HSE06 on r2SCAN geometries run on amorphous 5:1:3 indium-gallium-zinc oxide, Zn atom (bonded to 3 O; to 4 O without the defect; 1.47 Å from the defect) at an O vacancy (charge 0; the missing O was bonded to 2 In and 2 Zn; nearest metals Zn at 1.5 Å, In at 1.9 Å, In at 2.0 Å, Zn at 2.9 Å and Zn at 3.5 Å) (remark: such values missed their lab check; a learned potential made the glass; the structure isn't a minimum in HSE06) finished: quadrupole coupling C_Q of ⁶⁷Zn = -14.9 MHz
HSE06 ΔSCF on r2SCAN geometries run on amorphous In-Zn oxide (In:Zn = 1:3), Zn atom (with a share of the trapped electrons; neighbours O at 1.94, 2.02 and 2.04 Å; nearest metal Zn at 2.69 Å; 1.44 Å from the defect) at an O vacancy with one H 3.0 Å away (charge -1; as H on metal; the missing O was bonded to 1 In and 3 Zn; the metals nearest to the vacant site are Zn at 1.4 Å, Zn at 1.5 Å, In at 2.1 Å, Zn at 2.5 Å and Zn at 3.2 Å) (remark: not checked against measurements; a learned potential made the glass; it may ionize in a larger cell; metals trap two of the electrons, and in HSE06 such forms are almost never as stable as charge +1; without the cell's charged background, about 0.2 eV higher per unit of positive charge) finished: core-level Zn 2p binding-energy shift (relative to its element's mean in the defect-free film) = -0.07 eV
PBE0-D3(BJ)/SMD//B3LYP-D4 run on the aqueous cleavage of the Si-O bond of Si(OH)3-OPO(OH)2 (a cluster model of phosphosilicate glass) by F⁻ with NH4⁺, 3 further explicit waters, etchant at 1 mol/L, its parts already together, associative path (remark: this method missed its lab check) finished: Gibbs energy barrier at 25 °C (largest rise from the reactants or any minimum reached first) = 41.3 kJ/mol, log10 of the Eyring rate per bond in s⁻¹ (25 °C, 1 mol/L of preassociated etchant) = 5.5
HSE run on oxygen vacancy with incorporated nitrogen near the interface between amorphous Al2O3 and the amorphous InGaZn4O7 beneath it, 2.2 Å into the amorphous InGaZn4O7 from interface 1 (remark: one site in one model; the defect moves or rebonds away from this site; includes a wider rearrangement of the stack; this method missed its lab check) finished: transition level above valence band of amorphous InGaZn4O7 (+5/+4) = 1.15 eV, transition level above valence band of amorphous InGaZn4O7 (+4/0) = 1.43 eV
rev-vdW-DF2 run on the sublimation 1/2 Al2(CH2SiMe3)4(OSiMe3)2(s) → AlC11H31OSi3(g) (CH2SiMe3 has SMILES C[Si](C)(C)[CH2-]), molecular crystal, space group P-1, 2 formula units per primitive cell, hypothetical packing copied from the In analogue (remark: this method missed its lab check on differences between like compounds; this functional's sublimation energies depend on the pseudopotentials) finished: static sublimation energy (no vibrations) = 183.5 kJ/mol, sublimation enthalpy at 298 K (estimated as the static energy minus 2RT) = 178.5 kJ/mol
r2SCAN ΔSCF run on amorphous ternary oxide containing gallium and zinc in a mole ratio of 2 to 1, Zn atom (neighbours O at 1.92, 2.12, 2.23 and 2.32 Å; H at 1.66 Å; nearest metal Ga at 2.90 Å; 1.66 Å from the defect) at interstitial H (charge -1; as H on metal; nearest metals Zn at 1.7 Å, Ga at 1.7 Å, Ga at 3.2 Å, Ga at 3.3 Å and Ga at 3.4 Å) (remark: not checked against measurements; a learned potential made the glass; usually not the lowest form at this charge; includes a lasting rearrangement of the glass; without the cell's charged background, about 0.2 eV higher per unit of positive charge) finished: core-level Zn 2p binding-energy shift (relative to its element's mean in the defect-free film) = 0.44 eV
PBEsol on HSE06 geometries run on wurtzite AlN, Mg_Al-Y_Al associate, charge +1, spin 1, about C1 symmetry, nucleus: Al with 4 N at 1.85 to 1.91 Å, 1.91 Å from the atom with the most spin finished: quadrupole coupling eQVzz/h of ²⁷Al = 5.55 MHz, net spin on the atom (in its Voronoi cell) = 0.002 electrons
DD-r2SCAN run on antiferrodistortive SrTiO3, Ag_Ti, net spin 2 μB at charge -1 and 1 μB at charge -2 (remark: depends on the cell's size; may include a distortion of the host itself; such barriers missed their lab check, and real ones can be far lower) finished: Marcus capture barrier (electron capture at charge -1) = 0.20 eV, classical capture barrier from the configuration-coordinate curves (hole capture at charge -2) = 0.20 eV, Marcus capture barrier (hole capture at charge -2) = 0.15 eV
PBEsol ΔSCF on r2SCAN+rVV10 geometries run on chlorinated α-Al2O3(0001) slab with a terminal Cl density of 5.1 nm⁻² and a bridging OH density of 5.1 nm⁻², C atom (in C4H13N2Si; bonded to 3 H and N; C-N 1.50 Å; one of 2 alike) of the adsorbed product of the step O-H* + SiH(NMe2)3 → O-SiH(NMe2)2* + HNMe2, coverage 0.73 per nm² (remark: its lab check passed, but had no case like this; the product may have lower forms) finished: core-level C 1s binding energy (from the vacuum level of the adsorbate-free surface, calibrated to one measured line) = 292.32 eV
r²SCAN run on tetragonal Pt2Si in I4/mmm, in shear on (011) along [100], other stresses relaxed finished: strain energy (at 8.3% shear strain) = 36.3 meV/atom
HISS run on Si dangling bond with two Si back bonds and one O back bond near the Si(001)/HfO2 interface after S addition, 0.5 Å into the Si from interface 1, the upper (001) face of Si against HfO2 (remark: one site in one model; the site was built around H, so may be tight; a lower structure may be missing; the passivant also bonds to other atoms; the defect moves or rebonds away from this site; not checked against measurements) finished: binding energy (positive if bound) relative to a free S atom (charge +1 before and after) = 3.89 eV, binding energy (positive if bound) relative to a free S atom (Fermi level at the VBM of Si) = 3.89 eV
TASK on r2SCAN geometries run on InP (F-43m) with Sc on 6.25% of the In sites (1.2×10²¹ cm⁻³), periodic array of neutral dopants, at the undoped r2SCAN+rVV10 lattice, no spin-orbit coupling (remark: not checked against measurements) finished: calculated band gap of the undoped host = 1.814 eV, calculated gap between the doped cell's filled and empty bands (at the sampled k-points) = 2.105 eV
r²SCAN run on cubic Ru in Fm-3m, under a constant hydrostatic pressure of 8 GPa, in tension along [111], other stresses relaxed, stress and strain counted from the hydrostatic state (remark: past the first instability in r2SCAN) finished: stiffness of the softest long-wavelength acoustic wave (at 5% tensile strain) = 101.8 GPa, stiffness of the softest long-wavelength acoustic wave (at 10% tensile strain) = 63.3 GPa, stiffness of the softest long-wavelength acoustic wave (at 15% tensile strain) = 48.1 GPa
PBEsol on HSE06 geometries run on cubic Y2O3 in Ia-3, F_O-N_O associate, charge +1, spin 1/2, about C1 symmetry, nucleus: O with 4 Y at 2.26 to 2.35 Å, 3.02 Å from the atom with the most spin finished: isotropic ¹⁷O hyperfine coupling a = -9.02 MHz, axial ¹⁷O hyperfine coupling b (A∥ = a + 2b) = -7.94 MHz, quadrupole coupling eQVzz/h of ¹⁷O = 0.84 MHz, net spin on the atom (in its Voronoi cell) = 0.051 electrons
HSE06 ΔSCF on HSE06+D3(BJ) geometries run on amorphous HfO2 on monolayer WSe2, O atom (bonded to 2 Hf at 1.95 to 1.99 Å with an angle of 108°; 4.0 Å from the defect's centre; 0.8 Å into the amorphous HfO2 from the interface) at a Se vacancy with added 2 H (charge -1; spin moment 1 μB; 2.0 Å into the monolayer WSe2 from the interface) in a stack (remark: atoms' shifts narrowly missed their lab check; one small model of the interface; the mean of any spin-split line) finished: core-level O 1s binding-energy shift (relative to the same atom without the defect) = 0.10 eV
r²SCAN run on InSb (F-43m) with Te on 6.25% of the Sb sites (9.0×10²⁰ cm⁻³), periodic array of neutral dopants, at the undoped r2SCAN+rVV10 lattice, no spin-orbit coupling (remark: not checked against measurements) finished: calculated band gap of the undoped host = 0.106 eV
LAK ΔSCF on r2SCAN geometries run on amorphous 1:1:2 indium-gallium-zinc oxide, Zn atom (neighbours O at 1.87, 1.87 and 1.92 Å; nearest metal Zn at 2.83 Å; 2.45 Å from the defect) at an O vacancy (charge +2; the missing O was bonded to 2 In, 1 Ga and 1 Zn; nearest metals In at 2.3 Å, Zn at 2.5 Å, Ga at 2.8 Å, In at 2.8 Å and Ga at 3.0 Å) (remark: not checked against measurements; a learned potential made the glass; without the cell's charged background, about 0.2 eV higher per unit of positive charge) finished: core-level Zn 2p binding-energy shift (relative to its element's mean in the defect-free film) = 1.00 eV
PW6B95-D3(BJ)//ωB97X-D3(BJ) run on the reactant complex of the gas-phase reaction MoCp2 + SiH(OSiH3)3 → MoH(Si(OSiH3)3)Cp2, triplet; second reactant: a molecular model of a hydride; surface modeled: silica (remark: not checked against measurements) finished: enthalpy at 298 K relative to the separated reactants = -27.5 kJ/mol
r²SCAN run on Cr impurity at the Σ5 (310)[001] symmetric tilt grain boundary in face-centered cubic Cu, one solute atom per 0.81 nm² (remark: this method missed its lab check) finished: segregation energy from a substitutional site in bulk Cu (negative if bound) (most stable site) = -0.65 eV
PBEsol on r2SCAN geometries run on cubic RuSi in Pm-3m, Zn diffusion via vacancies, on Ru's site, paired with a vacancy of Ru (remark: not checked against measurements) finished: solute-vacancy binding energy (positive if they attract) = 0.19 eV
HSE06 (relaxed in HSE06) run on interstitial H in amorphous In-Sn oxide (In:Sn = 5:1), Fermi level at the conduction band minimum, against ½H2 (remark: a learned potential made the glass; not checked against measurements) finished: standard deviation over samples of the formation energy at the most stable site (charge +1) = 0.07 eV, standard deviation over samples of the formation energy at the most stable site (charge -1, counting only the hydride at -1) = 0.30 eV
PBE0-D3(BJ)/SMD//B3LYP-D4 run on the aqueous oxidation of the Si-Si bond of SiH(OSiH3)2-SiH3 (a cluster model of silicon's native oxide) by ClO⁻, 3 further explicit waters, etchant at 1 mol/L, multistep oxidation (remark: this method missed its lab check) finished: Gibbs energy of the reactant complex relative to the separated reactants (25 °C) = 37.4 kJ/mol, Gibbs energy of the first transition state relative to the separated reactants (Si-O forms, 25 °C) = 40.4 kJ/mol, Gibbs energy of the intermediate relative to the separated reactants (adduct, 25 °C) = 23.1 kJ/mol, Gibbs energy of the second transition state relative to the separated reactants (Si-O forms, Si-Si breaks and O-Cl breaks, 25 °C) = 30.4 kJ/mol, Gibbs energy of the product complex relative to the separated reactants (25 °C) = -469.2 kJ/mol
r2SCAN+rVV10 run on Mn_3 on clean NiAl(110), lowest form found, unreacted with the surface (remark: this method missed its lab check) finished: binding energy per atom against isolated adatoms (positive if bound) = 0.05 eV, energy to detach one atom as an isolated adatom = 0.13 eV, binding energy per atom against free atoms (positive if bound) = 2.97 eV
r²SCAN run on monoclinic HfO2, Y_Hf-F_i associate, in its lowest form at each charge (remark: not checked against measurements) finished: relaxation volume (charge -2, Fermi level at the valence band top) = 11.9 Å³, relaxation volume (charge -2, Fermi level at the conduction band bottom) = 10.1 Å³, slope of the formation energy with tensile biaxial strain in the (001) plane (charge -2, Fermi level at the valence band top) = -131 meV/%, slope of the formation energy with tensile strain under uniaxial stress along [100] (charge -2, Fermi level at the valence band top) = -92 meV/%
r2SCAN+rVV10 run on ferroelectric Pca2_1 Hf0.5Zr0.5O2(001) film sandwiched between W(110) electrodes under short-circuit conditions, 8 cation planes thick, ordered alloy, bcc W strained to fit the film, abrupt single-domain model, polarization counted from cubic fluorite, with Mg in place of all the outermost cations and 1 O removed for each outermost cation at its top interface, at the top electrode (remark: this method missed its lab check; includes any change in the interface's bonding) finished: change in the electron barrier on polarization switching (pointing away from the electrode minus toward it) = 0.37 eV, effective screening length = 0.029 Å
HSE06 at r2SCAN's lattice run on cubic InP in F-43m, C_P-Se_P associate, charge 0, Cs symmetry, local vibrational mode: the 2nd highest of 3 finished: harmonic wavenumber (64-site cell, one k-point) = 546 cm-1
ωB97X-D3(BJ) run on intermediate in the gas-phase ligand-exchange reaction Hf(CH3O)4 + SiH2Cl2 → Hf(CH3O)3Cl + SiH2ClOCH3, singlet, with both the old and the new bonds finished: Hf-O distance (bond that the reaction breaks) = 2.11 Å, Hf-O Mayer bond order (bond that the reaction breaks) = 0.55, Si-Cl distance (bond that the reaction breaks) = 2.15 Å, Si-Cl Mayer bond order (bond that the reaction breaks) = 0.88, Hf-Cl distance (bond that the reaction forms) = 2.72 Å, Hf-Cl Mayer bond order (bond that the reaction forms) = 0.31
PBEsol on r2SCAN geometries run on cubic ZrC in Fm-3m, Mg diffusion via vacancies, on Zr's site, paired with a vacancy of Zr (remark: the same calculation in r2SCAN missed its lab check; a lower path may be missing) finished: activation energy of diffusion at a fixed vacancy concentration = 3.76 eV
rev-vdW-DF2 run on CH4* on Al/Cu-terminated θ-CuAl2(101) (remark: this method missed its lab check) finished: adsorption energy (negative if bound) = -0.12 eV
transition-state theory on rev-vdW-DF2 with r2SCAN+rVV10's prefactor run on single Mn adatom on clean MgO(100) (remark: the same calculation in r2SCAN+rVV10 missed its lab check on barriers) finished: rate per path of hopping in the easiest direction (25 °C) = 6000 s⁻¹, rate per path of hopping in the easiest direction (100 °C) = 320000 s⁻¹, rate per path of hopping in the easiest direction (250 °C) = 3e+07 s⁻¹, rate per path of hopping in the easiest direction (400 °C) = 3.8e+08 s⁻¹
HSE run on ZrSiO4 in I41/amd, Al on Si's site, charge 0, spin 1/2, about Cs symmetry, nucleus: Si with 4 O at 1.62 to 1.63 Å, 3.55 Å from the atom with the most spin, mean of 2 alike (remark: a lower, rearranged state exists) finished: net spin on the atom (in its Voronoi cell) = 0.000 electrons
ωB97M-V/C-PCM//B3LYP-D4 run on the aqueous oxidation of the Si-Si bond of SiH2(OH)-SiH2BH3⁻ (a cluster model of boron-doped silicon) by peracetic acid, 3 further explicit waters, etchant at 1 mol/L, a second alternative to the lowest path found, one-step oxidation (remark: this method missed its lab check) finished: Gibbs energy barrier at 25 °C (largest rise from the reactants or any minimum reached first) = 103.7 kJ/mol